Simulation summary

Compound  Space group  Theory  net spin moment [Bohr magnetons per atom]
Cd3CaSe4  P-43m  r²SCAN+rVV10  0.0